{"compound": "Ca₅B₃O₉F", "space_group": "Cm, No. 8", "method": "HSE06", "calculated smallest valence-to-conduction band gap at the same k-point [eV]": 6.021, "median photon energy hν for optical transitions [eV]": 12.40}
{"compound": "AlGa₆Li", "space_group": "P4/mmm, No. 123", "system": "at a pressure of 10 GPa", "method": "r2SCAN", "V/N [Å³/atom]": 15}
{"compound": "Cu₃GeO₄", "space_group": "I4̄2m, No. 121", "method": "HSEsol", "total magnetic moment per atom [μB per atom]": 0.1}
{"compound": "NaCaTiBiO6", "space_group": "F-43m", "method": "rMS-RPBEl", "V/N [Å³/atom]": 13}